When Hf₂Rh₃Zn in P3̄m1, #164 is calculated with r2SCAN meta-GGA, the wavelength (dip in reflectance) is 550 nm and the reflectance (dip in reflectance) is 38 %.

We ran r2SCAN meta-GGA on BaCu₂Sb₂ in I4/mmm, #139 and found that its wavelength (dip in reflectance) is 400 nm and its reflectance (dip in reflectance) is 40 %.

We ran r2SCAN meta-GGA on In₂Zn₄Zr₃ in C2/m, #12 and found that its wavelength (dip in reflectance) is 440 nm and its reflectance (dip in reflectance) is 41 %.

We ran r2SCAN meta-GGA on BaHg₄K in Imm2, #44 and found that its wavelength (dip in reflectance) is 520 nm and its reflectance (dip in reflectance) is 44 %.

We ran r2SCAN meta-GGA on HgLaRh in Cmcm, #63 and found that its wavelength (dip in reflectance) is 430 nm and its reflectance (dip in reflectance) is 48 %.

When Ca2NiAl4Ge2 in I4/mmm is calculated with r2SCAN meta-GGA, the wavelength (dip in reflectance) is 430 nm and the reflectance (dip in reflectance) is 51 %.

When MgRhPdGe in F-43m is calculated with r2SCAN meta-GGA, the wavelength (dip in reflectance) is 440 nm and the reflectance (dip in reflectance) is 34 %.

We ran r2SCAN+U on Cu3MnO6 in Cmmm and found that its wavelength (dip in reflectance) is 630 nm and its reflectance (dip in reflectance) is 37 %.